formula; space group; case; theory; remark; result
gaseous dichloro(methyl)aluminium (AlMeCl2); -; C atom (bonded to 3 H and Al), isolated gas-phase molecule; r2SCAN on r2SCAN+rVV10 geometries; -; "net Bader charge of the carbon atom in the ground state -0.69 e; net Bader charge of the core-ionized carbon atom, core-hole charge included -1.39 e"
hydroxylated (0001) surface of α-Al₂O₃ with a bridging OH density of 15.3 nm⁻²; -; "C atom (in C2H6AlO; bonded to 2 H, C and Al) of the adsorbed product of the step O-AlEt2* + H2O → O-AlEt(OH)* + C2H6 (earlier: AlEt3 monomer binds at O-H and loses Et as C2H6), adsorbed at an areal density of 0.73/nm²"; r2SCAN on r2SCAN+rVV10 geometries; the product may have lower forms; "net Bader charge of the carbon atom in the ground state -0.61 e; net Bader charge of the core-ionized carbon atom, core-hole charge included -1.29 e; Bader electron gain ΔN of the adsorbate in response to core ionization (overestimates the transferred charge) 0.10"
bare RuAl(110); -; "C atom (bonded to H and 2 C, and to Ru of the surface; one of 4 alike) of intact adsorbed CpH, coverage 1.00 per nm²"; r2SCAN on r2SCAN+rVV10 geometries; -; "net Bader charge of the carbon atom in the ground state -0.08 e; net Bader charge of the core-ionized carbon atom, core-hole charge included -1.14 e; Bader electron gain ΔN of the adsorbate in response to core ionization (overestimates the transferred charge) 0.81; difference between the highest and lowest initial-state C 1s shifts of like atoms 0.30 eV"
clean Mo(110); -; "C atom (in C2H6N; bonded to 3 H and N; one of 2 alike) of the adsorbed product of the step Ti(NMe2)4 → Ti(NMe2)3* + NMe2*, adsorbed at an areal density of 0.89/nm²"; r2SCAN on r2SCAN+rVV10 geometries; the product may have lower forms; "net Bader charge of the carbon atom in the ground state 0.31 e; net Bader charge of the core-ionized carbon atom, core-hole charge included -0.77 e; Bader electron gain ΔN of the adsorbate in response to core ionization (overestimates the transferred charge) 0.58; difference between the highest and lowest initial-state C 1s shifts of like atoms 0.24 eV"
amorphous Si₃N₄ (NH₂: 4.3 nm⁻², NH: 4.3 nm⁻²); -; "C atom (in CH3O3S; bonded to 3 H and S) of reacted MeSO3H (split into CH3O3S (on Si) and H (on N)), adsorbed at an areal density of 0.86/nm²"; r2SCAN on r2SCAN+rVV10 geometries; "one small patch, and a learned potential made the glass; the surface is metastable, as it has a lower form; other products may be lower"; "net Bader charge of the carbon atom in the ground state -0.17 e; net Bader charge of the core-ionized carbon atom, core-hole charge included -1.19 e; Bader electron gain ΔN of the adsorbate in response to core ionization (overestimates the transferred charge) 0.08"
gaseous diethyl ether (Et2O); -; "C atom (bonded to 3 H and C; one of 2 alike), isolated molecule"; r2SCAN on r2SCAN+rVV10 geometries; -; "net Bader charge of the carbon atom in the ground state 0.04 e; net Bader charge of the core-ionized carbon atom, core-hole charge included -1.14 e"
clean Ir(111); -; "C atom (in C4H13NSi2; bonded to 3 H and Si; one of 4 alike) of reacted SiMe3(NHSiMe3) (split into C4H13NSi2 (on Ir) and 2 × CH3 (on Ir)), adsorbed at an areal density of 0.98/nm²"; r2SCAN on r2SCAN+rVV10 geometries; "other products may be lower; a charge-transfer final state, so the main line may lie higher"; "net Bader charge of the core-ionized carbon atom, core-hole charge included -1.35 e; Bader electron gain ΔN of the adsorbate in response to core ionization (overestimates the transferred charge) 0.81"
gaseous (tert-butyl)arsine (AsH2(tBu)); -; C atom (bonded to 3 C and As), isolated gas-phase molecule; r2SCAN on r2SCAN+rVV10 geometries; -; "net Bader charge of the carbon atom in the ground state -0.18 e; net Bader charge of the core-ionized carbon atom, core-hole charge included -1.09 e"
surface-hydroxylated m-HfO₂(1̄11) (2.3 OH_t and 2.3 OH_br per nm²); -; "C atom (in C6H17HfN2; bonded to 2 H, N and C; one of 2 alike) of the adsorbed product of the step O-Hf(NEtMe)3* → O-HfH(NEtMe)2* + MeN=CHMe (earlier: Hf(NEtMe)4 binds at O-H and loses NEtMe as HNEtMe), adsorbed at an areal density of 0.76/nm²"; r2SCAN on r2SCAN+rVV10 geometries; the product may have lower forms; "net Bader charge of the carbon atom in the ground state 0.40 e; net Bader charge of the core-ionized carbon atom, core-hole charge included -0.72 e; Bader electron gain ΔN of the adsorbate in response to core ionization (overestimates the transferred charge) 0.16; difference between the highest and lowest initial-state C 1s shifts of like atoms 0.18 eV"
clean Ru(0001); -; "C atom (in C6H14NSi; bonded to 3 H and C; one of 4 alike) of reacted SiH3(NiPr2) (split into C6H14NSi (on Ru) and 3 × H (on Ru)), adsorbed at an areal density of 0.99/nm²"; r2SCAN on r2SCAN+rVV10 geometries; other products may be lower; "net Bader charge of the carbon atom in the ground state 0.02 e; difference between the highest and lowest initial-state C 1s shifts of like atoms 0.11 eV"
bare C54-TiSi2(001); -; "C atom (bonded to 3 H and C; 3.4 Å above the adsorbate-free surface's top heavy atom) of intact adsorbed AlEt3, coverage 0.64 per nm²"; r2SCAN on r2SCAN+rVV10 geometries; "the thin slab distorts; the surface is metastable, as it has a lower form"; "net Bader charge of the carbon atom in the ground state 0.03 e; net Bader charge of the core-ionized carbon atom, core-hole charge included -1.10 e; Bader electron gain ΔN of the adsorbate in response to core ionization (overestimates the transferred charge) 0.37"
wurtzite aluminium nitride; No. 186; V_Al-C_N, charge -2, atom: C with 3 Al at 1.92 Å, part of the defect; r2SCAN; -; net Bader charge on C in the ground state -1.83 e
pristine am-InGaZnO₄ surface; -; "C atom (bonded to H, 2 C and Ru; one of 8 alike) of intact adsorbed Ru(EtCp)2, adsorbed at an areal density of 0.86/nm²"; r2SCAN on r2SCAN+rVV10 geometries; "one small patch, and a learned potential made the glass; a bond of the surface opens"; "net Bader charge of the carbon atom in the ground state -0.14 e; net Bader charge of the core-ionized carbon atom, core-hole charge included -1.23 e; Bader electron gain ΔN of the adsorbate in response to core ionization (overestimates the transferred charge) 0.13; difference between the highest and lowest initial-state C 1s shifts of like atoms 0.49 eV"
α-cristobalite SiO₂(101) surface with 4.9 single silanol groups per nm²; -; "C atom (in C4H12N, which has no bond to the surface; bonded to 3 H and C; one of 2 alike) of reacted HNEt2 (turned into C4H12N (with H from the slab, with no bond to the surface)), adsorbed at an areal density of 0.61/nm²"; r2SCAN on r2SCAN+rVV10 geometries; other products may be lower; "net Bader charge of the carbon atom in the ground state -0.01 e; net Bader charge of the core-ionized carbon atom, core-hole charge included -1.12 e; Bader electron gain ΔN of the adsorbate in response to core ionization (overestimates the transferred charge) 0.06; difference between the highest and lowest initial-state C 1s shifts of like atoms 0.12 eV"
bare Ge(100) in the p(2×2) buckled-dimer reconstruction; -; C atom (bonded to 3 H and C) of intact adsorbed acetic acid, adsorbed at an areal density of 0.78/nm²; r2SCAN on r2SCAN+rVV10 geometries; -; net Bader charge of the carbon atom in the ground state 0.07 e
clean (110) surface of GaAs; -; C atom (bonded to 2 H, C and S) of intact adsorbed EtSH, adsorbed at an areal density of 0.74/nm²; r2SCAN on r2SCAN+rVV10 geometries; less sure, as electrons probably drifted into a level that the hole pulls down; "net Bader charge of the core-ionized carbon atom, core-hole charge included -1.08 e; Bader electron gain ΔN of the adsorbate in response to core ionization (overestimates the transferred charge) 0.29"
TiN(111) covered by 2/3 ML O + 1/3 ML OH, both on the N sites that continue the bulk lattice; -; "C atom (bonded to 2 H, C and Al; one of 3 alike) of intact adsorbed AlEt3, adsorbed at an areal density of 1.08/nm²"; r2SCAN on r2SCAN+rVV10 geometries; an idealized termination; net Bader charge of the carbon atom in the ground state -0.65 e
clean Al(111); -; "C atom (in C3H9Si; bonded to 3 H and Si; one of 3 alike) of the adsorbed product of the step SiMe3(NMe2) → SiMe3* + NMe2*, adsorbed at an areal density of 0.91/nm²"; r2SCAN on r2SCAN+rVV10 geometries; the product may have lower forms; "net Bader charge of the carbon atom in the ground state -0.72 e; net Bader charge of the core-ionized carbon atom, core-hole charge included -1.40 e; Bader electron gain ΔN of the adsorbate in response to core ionization (overestimates the transferred charge) 0.54; difference between the highest and lowest initial-state C 1s shifts of like atoms 0.12 eV"
bare NiSi (010) substrate (Pnma axes, b < a, c); -; C atom (bonded to 3 H and Al, and to Ni of the surface) of intact adsorbed AlMe2Cl, adsorbed at an areal density of 0.89/nm²; r2SCAN on r2SCAN+rVV10 geometries; "the thin slab distorts; the surface is metastable, as it has a lower form; at best metastable, as a reacted form is lower"; "net Bader charge of the carbon atom in the ground state -0.65 e; net Bader charge of the core-ionized carbon atom, core-hole charge included -1.38 e; Bader electron gain ΔN of the adsorbate in response to core ionization (overestimates the transferred charge) 0.49"
bare NiAl(110); -; "C atom (bonded to H and C, and to Al and 2 Ni of the surface; one of 2 alike) of intact adsorbed C2H2, coverage 1.08 per nm²"; r2SCAN on r2SCAN+rVV10 geometries; -; "net Bader charge of the carbon atom in the ground state -0.75 e; net Bader charge of the core-ionized carbon atom, core-hole charge included -1.50 e; Bader electron gain ΔN of the adsorbate in response to core ionization (overestimates the transferred charge) 0.81"
bare Co(0001); -; "C atom (in C6H5S; bonded to 2 C and S, and to Co of the surface) of reacted PhSH (split into C6H5S (on Co) and H (on Co)), coverage 1.19 per nm²"; r2SCAN on r2SCAN+rVV10 geometries; other products may be lower; "net Bader charge of the carbon atom in the ground state -0.25 e; net Bader charge of the core-ionized carbon atom, core-hole charge included -1.26 e; Bader electron gain ΔN of the adsorbate in response to core ionization (overestimates the transferred charge) 0.92"
H-terminated Si(100)-(2×1) (one H per dimer atom); -; "C atom (in C9H17HfN2; bonded to H, 2 C and Hf; one of 5 alike) of the adsorbed product of the step Si-H* + HfCp(NMe2)3 → Si-Hf(C5H5)(NMe2)2* + HNMe2, adsorbed at an areal density of 0.85/nm²"; r2SCAN on r2SCAN+rVV10 geometries; the product may have lower forms; "net Bader charge of the carbon atom in the ground state -0.15 e; net Bader charge of the core-ionized carbon atom, core-hole charge included -1.31 e; Bader electron gain ΔN of the adsorbate in response to core ionization (overestimates the transferred charge) 0.19; difference between the highest and lowest initial-state C 1s shifts of like atoms 0.14 eV"
clean monoclinic ZrO₂(1̄11) slab; -; C atom (bonded to H, O and 2 C) of intact adsorbed iPrOH, adsorbed at an areal density of 0.75/nm²; r2SCAN on r2SCAN+rVV10 geometries; -; "net Bader charge of the carbon atom in the ground state 0.51 e; net Bader charge of the core-ionized carbon atom, core-hole charge included -0.58 e; Bader electron gain ΔN of the adsorbate in response to core ionization (overestimates the transferred charge) 0.14"
clean Cu(111); -; "C atom (bonded to O and W; one of 4 alike) of intact adsorbed W(CO)6, adsorbed at an areal density of 1.14/nm²"; r2SCAN on r2SCAN+rVV10 geometries; at best metastable, as a reacted form is lower; "net Bader charge of the carbon atom in the ground state 0.85 e; net Bader charge of the core-ionized carbon atom, core-hole charge included 0.18 e; Bader electron gain ΔN of the adsorbate in response to core ionization (overestimates the transferred charge) 0.99; difference between the highest and lowest initial-state C 1s shifts of like atoms 0.07 eV"